Computed values

[r²SCAN with independent particles and HSE06's gap, at 589 nm] LuTaO4 (P2/c): optical birefringence at λ = 589 nm (provided ħω is below the direct bandgap) = 0.088, refractive index at 589 nm (for photon energies below the direct gap) = 2.07
[r²SCAN with independent particles and HSE06's gap, at 589 nm] bismuth oxyfluoride (BiOF) (Pbcm, #57): optical birefringence at λ = 589 nm (provided ħω is below the direct bandgap) = 0.101, refractive index at 589 nm (for photon energies below the direct gap) = 2.17
[r²SCAN+U with independent particles and r²SCAN+U's gap, at 589 nm] AsNiO3 (P-31m, #162): optical birefringence at λ = 589 nm (provided ħω is below the direct bandgap) = 0.220, refractive index at 589 nm (for photon energies below the direct gap) = 2.19
[r²SCAN with independent particles and HSE06's gap, at 589 nm] Sr2GaTaO6 (I4/m): optical birefringence at λ = 589 nm (provided ħω is below the direct bandgap) = 0.007, refractive index at 589 nm (for photon energies below the direct gap) = 2.03
[r²SCAN+rVV10 with independent particles and HSE06's gap, at 589 nm] CsS4Sb2 (P-1, #2): optical birefringence at λ = 589 nm (provided ħω is below the direct bandgap) = 0.532, refractive index at 589 nm (for photon energies below the direct gap) = 3.03
[r²SCAN with independent particles and HSE06's gap, at 589 nm] B2CaHfO6 (R-3, #148): optical birefringence at λ = 589 nm (provided ħω is below the direct bandgap) = 0.068, refractive index at 589 nm (for photon energies below the direct gap) = 1.77
[r²SCAN with independent particles and HSE06's gap, at 589 nm] indium oxyhydroxide (InO(OH)) (Pmn21, #31): optical birefringence at λ = 589 nm (provided ħω is below the direct bandgap) = 0.010, refractive index at 589 nm (for photon energies below the direct gap) = 1.91
[r²SCAN with independent particles and HSE06's gap, at 589 nm] GeO5Sr3 (I4cm, #108): optical birefringence at λ = 589 nm (provided ħω is below the direct bandgap) = 0.018, refractive index at 589 nm (for photon energies below the direct gap) = 1.83
[r²SCAN with independent particles and HSE06's gap, at 589 nm] O5PdSe2 (C2/c, #15): optical birefringence at λ = 589 nm (provided ħω is below the direct bandgap) = 0.048, refractive index at 589 nm (for photon energies below the direct gap) = 2.09
[r²SCAN+U with independent particles and r²SCAN+U's gap, at 589 nm] MoO3Y (Pnma, #62): optical birefringence at λ = 589 nm (provided ħω is below the direct bandgap) = 0.096, refractive index at 589 nm (for photon energies below the direct gap) = 2.31
[r²SCAN with independent particles and HSE06's gap, at 589 nm] Ti3SnO8 (P2): optical birefringence at λ = 589 nm (provided ħω is below the direct bandgap) = 0.145, refractive index at 589 nm (for photon energies below the direct gap) = 2.36
[r²SCAN with independent particles and HSE06's gap, at 589 nm] strontium bismuth titanate (SrBi4Ti4O15) (I4/mmm, #139): optical birefringence at λ = 589 nm (provided ħω is below the direct bandgap) = 0.059, refractive index at 589 nm (for photon energies below the direct gap) = 2.54